Simulation summary

We ran PBE on a thin (11-20)-oriented layer of Pt-Cu compound PtCu (approximately 10 Å thick, {110} in cubic notation, with cobalt replacing the outermost copper) and found that its net magnetization is 0.4 μ_B/atom.

When the (110) facet of Ni-Au-Sn compound Ni2AuSn (Fm-3m) (6.5 Å thick layer) is calculated with PBEsol, the surface energy γ is 1.3 J m⁻².

When the (110) facet of titanium vanadium nitride TiVN2 (P4/mmm) (6.2 Å thick layer) is calculated with PET-OMat-S (machine-learned potential), the surface energy γ is 0.9 J m⁻².

When ordered W0.5Mo0.5N (Imm2) is calculated with PBEsol, the average volume per atom is 10 Å3/atom.

When a neutral Cu vacancy (VCu) (site 2 of 2) in Cu3PS4 (copper thiophosphate) (Pmn2_1) (relative to the pure elements, supercell of 32 atoms) is calculated with PBE+D3(BJ) (remark: doubtful: it includes the strain energy of another functional's geometry), the ΔE_f is 0.5 eV.

When the (11-20) surface of Ga3AlAs4 (R3m) (6.0 Å film) is calculated with PBEsol, the nearest-neighbor distance averaged over all atoms is 2.442 angstrom, the film thickness (nucleus to nucleus) is 4.485 angstrom and the min. internuclear distance is 2.426 angstrom.

When a 2D form of ordered Zr0.25Ti0.75Se2 is calculated with HSE06, the electron work function is 5.2 eV.

We ran r2SCAN+D3(BJ) on a Nb-on-Ti substitution (NbTi) in titanium molybdenum selenide TiMoSe4 (P-6m2) (25% Nb-doped) and found that its lattice constant a is 3.382 angstrom, its lattice parameter c is 12.86 angstrom, its average distance from the impurity site to the 6 nearest atoms is 2.565 angstrom and its volumetric strain based on volume per atom is 0.120 %.

We ran r2SCAN on the (100) facet of PtAl2 (platinum dialuminide) (I4/mcm) (15.2 Å thick layer) and found that its surface energy γ is 1.5 J m⁻².

When CdZn2Se3 (P63mc) is calculated with PBEsol, the average volume per atom is 24 Å3/atom.

In the lab, Nb2O5 (amorphous) shows a band gap of 3.4 eV. When R-niobium pentoxide is calculated with PBE, the calculated largest energy gap near the Fermi level is 2.280 eV and the calculated energy gap between occupied and unoccupied states is 2.280 eV.

When the (100) facet of strontium silver arsenide SrAg2As2 (P4/nmm) (4.4 Å thick layer) is calculated with revPBE+D3(BJ), the DOS within ~0.2 eV of E_F is 0.464 states/eV per atom.